DFT results

Compound & Space group & Functional & Remark & Result \\
\hline
LuMnOTe2 & C2/m & PET-OMat-S (machine-learned potential) & - & bulk modulus 52 GPa \\
Au3Al & Immm & r2SCAN+rVV10 & - & calculated band gap 0.00 eV \\
Ba3Nb2HfO9 & P-3m1 & SevenNet-0 (machine-learned potential) & - & shear modulus (Hill average) 73.75 GPa; Young's modulus (Hill average) 191.2 GPa; elastic constant C11 251.2 GPa; elastic constant C12 105.0 GPa; elastic constant C13 113.2 GPa; elastic constant C33 242.5 GPa \\
Ag2CdSnSe2Te2 & C2 & PET-OMat-S (machine-learned potential) & - & volume 31.9 Å³/atom \\
Fe4InGaN2 & P-6m2 & r2SCAN & doubtful & elastic constant C44 56.19 GPa; Poisson's ratio (Hill average) 0.335; longitudinal speed of sound in a polycrystal 5.580 km/s; transverse speed of sound in a polycrystal 2.783 km/s; elastic Debye temperature 412.5 K \\
Hg2Zn5S5Se2 & R3m & PET-OMat-S (machine-learned potential) & - & elastic constant C44 22.95 GPa; Poisson's ratio (Hill average) 0.309; longitudinal speed of sound in a polycrystal 4.130 km/s; transverse speed of sound in a polycrystal 2.170 km/s; elastic Debye temperature 254.0 K \\
H2Ca2O3 & P-3m1 & r2SCAN+rVV10 & - & median energy of the optical transitions 10.44 eV \\
Mo3Co2Cu3 & R32 & MACE-MPA-0 (machine-learned potential) & - & shear modulus (Hill average) 66.27 GPa; Young's modulus (Hill average) 180.8 GPa; elastic constant C11 292.0 GPa; elastic constant C12 179.5 GPa; elastic constant C13 188.2 GPa; elastic constant C33 304.4 GPa \\